Formula, Theory, Remark, Zr-Cl separation at the saddle point for the dissociating bond [angstrom], Cl-H bond length in the transition state (forming bond) [angstrom], Magnitude of the TS imaginary frequency with the slab atoms held fixed [cm⁻¹], q_Bader(ads) at the TS [e], ΔZPE‡ (forward) [eV]
reaction ZrCl4* + H* → ZrCl3* + HCl* on Si-terminated ZrSi2(021) (axes c < a < b), rev-vdW-DF2, the saddle is mainly another motion than the bond's breaking, 2.88, 1.37, 151, -0.12, -0.05